First-principles data

BaCuO2 in Cmcm, (111) surface, ending in half a plane of Cu over O / r2SCAN / filled surface-state position with respect to the VB maximum 0.16 eV / offset of the empty surface band minimum below the bulk CBM 0.28 eV / tensile surface stress τ averaged over in-plane directions 0.4 N/m
AgCdAlTe₃ in Cm, no. 8, vacant Te site (VTe), Wyckoff position 2a (0.5, 0, 0.26) / r2SCAN+rVV10 with HSE06 band edges / (1−/0) thermodynamic transition level above the valence band edge 0.76 eV / (1−/0) thermodynamic transition level below the conduction band edge 0.56 eV / (2−/1−) thermodynamic transition level above the valence band edge 1.21 eV / (2−/1−) thermodynamic transition level below the conduction band edge 0.11 eV
InGaZnO₄ in P2/m, no. 10, vacant In site next to W replacing In (VIn–WIn), modeled as an ordered alloy / HSE06 (remark: W_In(+3) may not be converged) / binding energy (positive means attraction) for W_In³⁺ + Va_In¹⁻ -> (W_In–Va_In)²⁺ 2.14 eV / binding energy (positive means attraction) for W_In³⁺ + Va_In²⁻ -> (W_In–Va_In)¹⁺ 3.11 eV / binding energy (positive means attraction) for W_In³⁺ + Va_In³⁻ -> (W_In–Va_In)⁰ 3.73 eV
GaAs, interstitial B (Bᵢ) diffusion, q=+1 / HSE06 / 3D migration barrier 0.88 eV
hetaerolite (ZnMn₂O₄), (101) surface plane, outermost layer half a layer of Mn, subsurface Zn, from the bulk band edges / r2SCAN+U / valence band maximum below the vacuum level 4.26 eV
Cu₂ZnSnS₄ in I-4, no. 82, Sb replacing Sn (SbSn) / r2SCAN with HSE06 band edges / emission FWHM at 300 K for hole capture in charge state 0 0.21 eV
Fe₇SnN₂(101) in P4/mmm, no. 123, outermost layer FeN (out of Fe₂N), subsurface FeSn, Fe₂N and 2 Fe / r2SCAN / workfunction 4.43 eV
BaPd₂Bi₂(100) in P2₁/m, no. 11, outermost layer Pd, subsurface BaPdBi / r2SCAN+rVV10 / E_surf 0.87 J/m^2
CdAlBiTe(11-20) in R3m, no. 160, outermost layer CdAlBiTe, subsurface CdAlBiTe, from the bulk band edges / HSE06 / conduction band minimum below the vacuum level 4.33 eV
GaAlN₂ in Pmc2₁, no. 26, N-on-Ga antisite (NGa) / r2SCAN with HSE06 band edges / (1+/2+) thermodynamic transition level above the valence band edge 0.92 eV / (1+/2+) thermodynamic transition level below the conduction band edge 3.46 eV / (0/1+) thermodynamic transition level above the valence band edge 2.21 eV / (0/1+) thermodynamic transition level below the conduction band edge 2.16 eV / (1−/0) thermodynamic transition level above the valence band edge 2.33 eV / (1−/0) thermodynamic transition level below the conduction band edge 2.05 eV
h-BN in P6₃/mmc, no. 194, N-on-B antisite (NB) / HSE06 (remark: further charges may be stable) / emission FWHM at 300 K for electron capture in charge state +1 0.68 eV
Mg₂CoIr₅B₂(110) in P4/mbm, no. 127, outermost layer MgIr₂, subsurface B / r2SCAN / workfunction 4.81 eV